* MeOH adsorbed on hydroxylated monoclinic ZrO2(-111), with 2.3 terminal OH, 2.3 bridging OH and 2.3 H2O per nm², coverage 0.75 per nm², intact: r2SCAN+rVV10 deformation energy of the surface 0.17 eV, deformation energy of the adsorbate 0.03 eV, interaction energy of the deformed adsorbate and surface -1.38 eV, nonlocal dispersion term of the adsorption energy -0.21 eV, zero-point energy change on adsorption 0.07 eV, highest harmonic wavenumber of the adsorbate 3588 cm-1
* Si2Cl6 adsorbate on a hydroxylated monoclinic HfO2(001) surface with a bridging OH coverage of 7.6 per nm², coverage 0.95 per nm², intact: r2SCAN+rVV10 (remark: partly dissociated, with a bond stretched by over 18%) deformation energy of the surface 1.42 eV, deformation energy of the adsorbate 2.97 eV, interaction energy of the deformed adsorbate and surface -6.56 eV, nonlocal dispersion term of the adsorption energy -0.80 eV
* B2H6 on rutile TiO2(110) with a fluorinated surface of 5.2 terminal and 5.2 bridging F per nm², coverage 0.87 per nm², intact: r2SCAN+rVV10 (remark: the surface is metastable, as it has a lower form; at best metastable, as a reacted form is lower in r2SCAN+rVV10) deformation energy of the surface 0.00 eV, deformation energy of the adsorbate 0.00 eV, interaction energy of the deformed adsorbate and surface -0.21 eV, nonlocal dispersion term of the adsorption energy -0.15 eV
* ZrCl4 on the clean zb-ZnS(110) surface, coverage 0.82 per nm², intact: r2SCAN+rVV10 deformation energy of the surface 0.48 eV, deformation energy of the adsorbate 1.10 eV, interaction energy of the deformed adsorbate and surface -2.94 eV, nonlocal dispersion term of the adsorption energy -0.44 eV, zero-point energy change on adsorption 0.02 eV, highest harmonic wavenumber of the adsorbate 394 cm-1
* CO adsorbed on diamond(111), with one H on each top C atom, coverage 1.14 per nm², intact: r2SCAN+rVV10 deformation energy of the surface 0.00 eV, deformation energy of the adsorbate 0.00 eV, interaction energy of the deformed adsorbate and surface -0.10 eV, nonlocal dispersion term of the adsorption energy -0.08 eV, zero-point energy change on adsorption 0.01 eV, highest harmonic wavenumber of the adsorbate 2186 cm-1
* dicobalt hexacarbonyl tert-butylacetylene adsorbed on GaN(0001), with NH2 on three in four of the top Ga atoms and NH3 on the rest, coverage 0.95 per nm², intact: r2SCAN+rVV10 (remark: the slab has an unscreened polarization field) deformation energy of the surface 0.03 eV, deformation energy of the adsorbate 0.02 eV, interaction energy of the deformed adsorbate and surface -0.90 eV, nonlocal dispersion term of the adsorption energy -0.65 eV
* MoCl5 adsorbed at the hydroxylated (111) facet of bixbyite-structured Y2O3 bearing 3.1 bridging OH groups per nm², coverage 0.52 per nm², intact: r2SCAN+rVV10 (remark: at best metastable, as a reacted form is lower in r2SCAN+rVV10; a bond of the surface opens) deformation energy of the surface 2.52 eV, deformation energy of the adsorbate 1.95 eV, interaction energy of the deformed adsorbate and surface -8.46 eV, nonlocal dispersion term of the adsorption energy -0.55 eV, zero-point energy change on adsorption 0.03 eV, highest harmonic wavenumber of the adsorbate 752 cm-1
* MoF6 adsorbed on hydroxylated wurtzite ZnO(0001), with 5.6 bridging OH per nm², coverage 0.92 per nm², intact: r2SCAN+rVV10 (remark: partly dissociated, with a bond stretched by over 18%; the slab has an unscreened polarization field; a bond of the surface opens) deformation energy of the surface 4.37 eV, deformation energy of the adsorbate 4.87 eV, interaction energy of the deformed adsorbate and surface -12.44 eV, nonlocal dispersion term of the adsorption energy -0.39 eV
* SiMe3(NMe2) adsorbed on TiN(111), with a full layer of F in the places of the next N, coverage 1.08 per nm², intact: r2SCAN+rVV10 (remark: an idealized termination) deformation energy of the surface 0.01 eV, deformation energy of the adsorbate 0.02 eV, interaction energy of the deformed adsorbate and surface -0.54 eV, nonlocal dispersion term of the adsorption energy -0.44 eV